Formula	System	Theory	Remark	Mixing enthalpy ΔH_mix with respect to ZnSiS3 and ZnGeS3 in the same 2D structure [meV atom⁻¹]
Zn3Si2GeS9	two-dimensional (2D) nanosheet	PBE+D3(BJ)	doubtful: it includes the strain energy of another functional's geometry	-25.09